First-principles data

With r2SCAN+rVV10, we obtain for Cd2MnCl6 [P-31m] a total magnetic moment per atom of 0.56 μ_B/atom.

With AM05, we obtain for WCu3 [Pm-3m] (on the lattice of WRu3) a total magnetic moment per atom of 0.27 μ_B/atom.

Calculations on Zr2MnCo6Sn3 [Immm] with hybrid DFT (HSE06) yield a total magnetic moment per atom of 0.97 μ_B/atom.

With N12-SX, we obtain for Co2CrS4 [P-42m] a total magnetic moment per atom of 0.57 μ_B/atom.

Calculations on ordered Hf0.5Zr0.5Mn2 [F-43m] with hybrid DFT (HSE06) yield a total magnetic moment per atom of 1.82 μ_B/atom.

With PBEsol+U, we obtain for BiYMn2O6 [R3] a total magnetic moment per atom of 0.80 μ_B/atom.

Calculations on Cu2PdFe [P4mm] (uniaxial strain ε = +2% along [100]) with DFT (r2SCAN) yield a total magnetic moment per atom of 0.83 μ_B/atom.

With hybrid DFT (HSE06), we obtain for GdIr2Si2 [I4/mmm] (-1% biaxial strain in the (001) plane) a total magnetic moment per atom of 0.00 μ_B/atom.

With HSE06+D3(BJ), we obtain for WVMo2S8 [P-6m2] a total magnetic moment per atom of 0.08 μ_B/atom.

Calculations on Eu2FeH6 [Fm-3m] (+0.5% biaxial strain in the (001) plane) with LC-ωPBE yield a total magnetic moment per atom of 1.56 μ_B/atom.

With PBEsol+SOC, we obtain for VZn2O4 [C2/m] a total magnetic moment per atom of 0.14 μ_B/atom.

With DFT-LDA, we obtain for Co5As [Cmmm] a total magnetic moment per atom of 0.90 μ_B/atom.